crystal  symmetry  system  functional  remark  result
Li2PdBr6  P-31m  neutral Li vacancy, 27-atom cell  r²SCAN+rVV10  -  cell spin magnetic moment 0.995 Bohr magnetons; maximum atom-resolved spin moment 0.116 Bohr magnetons
Hf₃La₂O₉  I23  In-on-Hf substitution (In_Hf), 1/6 substitution  GGA-PBEsol  -  cell spin magnetic moment 1 Bohr magnetons; maximum atom-resolved spin moment 0.202 Bohr magnetons
ScAl5N6  P3m1  Si substituting for Al (site 1 of 5), 1 in 20  Hartree-Fock  -  cell spin magnetic moment 1 Bohr magnetons; maximum atom-resolved spin moment 0.061 Bohr magnetons
Ni₂PdCo₃  P6̄m2  neutral Co-site vacancy (V_Co) (next to 6 Co, 3 Ni and 3 Pd), 54-atom host supercell  GGA-PBEsol  doubtful  cell spin magnetic moment 58.79 Bohr magnetons